HSE06 on r²SCAN geometries gives an O atom (bonded to 2 Ga and 2 Zn; 2.86 Å from the defect) at an O vacancy (charge 0; the missing O was bonded to 2 Ga and 1 Zn; nearest metals Zn at 1.4 Å, Ga at 1.6 Å, Ga at 2.6 Å, Ga at 3.2 Å and Zn at 3.5 Å) in amorphous InGaZnO4 (cooled at 3 K/ps) (remark: such values missed their lab check; a learned potential made the glass) a quadrupole coupling C_Q of ¹⁷O of 3.90 MHz.